DFT results

PBEsol predicts that HfTiO4 [R-3m] has a V/N of 10 A^3/atom. PBEsol gives orthorhombic NbZr₂CN₂ [Imm2] a V/N of 12 A^3/atom. SevenNet-l3i5 (machine-learned potential) gives rhombohedral NiCoSi₄ [R3̄m] (-0.5% biaxial strain in the (10-10) plane) a strain energy of 0.390 meV/atom and an average of the two in-plane principal stresses (tension taken as positive) of -0.932 GPa. PBEsol predicts that rhombohedral NbTaC₂ [R3̄m] (-2.25% uniaxial strain along [1-100], other dimensions held) has an average DOS within approximately ±0.2 eV of the Fermi level of 0.327 states/eV per atom, a ⟨v_F⟩ of 7.665 10⁵ m/s, a strain energy of 11.34 meV/atom and a uniaxial stress σ (positive in tension) of -14.87 GPa.